Formula, Space group, Method, Result
Ru3Al2B2, Cmmm, DFT (r2SCAN), states at the Fermi level 0.35 per eV per atom
Mg3HgBr8, R-3m, hybrid DFT (HSE06), theoretical least direct gap 2.87 eV; theoretical band gap with spin-orbit coupling 2.82 eV; theoretical least direct gap with spin-orbit coupling 2.82 eV